DFT results

| formula | symmetry | theory | monolayer thickness excluding van der Waals radii [Å] | repeat distance per layer in the bulk [Å] | shortest distance between atoms in adjacent layers [Å] |
|---|---|---|---|---|---|
| orthorhombic AgHgBr3 | Cmc2_1, no. 36 | r2SCAN+rVV10 | 7.32 | 9.91 | 3.81 |